Simulation summary

Calculations on the carbon monovacancy (V_C) in 4H-SiC (4H structure at 300 K, h site of the C sublattice, defect charge +2, 1 × 10^20 defects per cm³, scattering by free carriers omitted, single-mode RTA) with r2SCAN + T-matrix and Boltzmann transport (remark: this method missed its lab check on dopants that give free carriers; the defect's scattering is probably a little low; a lower structure may have been missed; this charge state may not be the stable one) yield a phonon frequency at 50% thermal conductivity accumulation of 2.6 THz and a phonon mean free path Λ corresponding to a normalized cumulative thermal conductivity of 50% of 1600 nm.